DFT results

[r2SCAN+U] MnUF₇ (Imma): largest atomic moment = 4.11 μB, magnetisation = 0.40 T, lead of parallel spins over the best other order = 3 meV per magnetic atom